Calculated properties

At the DFT-PBEsol level, hexagonal TiBiTe$_{2}$ in P$\bar{6}$m2 shows a lowest zone-center optical phonon frequency (negative if imaginary) of 32.01 1/cm.

According to DFT-PBEsol, rhombohedral Zr$_{4}$CN$_{3}$ in R$\bar{3}$m (under +3% shear between [0001] and [1$\bar{1}$00]) (remark: without LO-TO splitting) has a top zone-centre optical mode of 614 1/cm.

At the HISS level, monoclinic Zr$_{3}$ScAg$_{4}$Ga$_{4}$ in C2/m shows a volume per atom of 18.4 Å3/atom.

At the DFT-PBEsol level, tetragonal ordered LaMn$_{2}$Al$_{0.5}$Ga$_{1.5}$C in I4mm shows a volume per atom of 14.5 Å3/atom.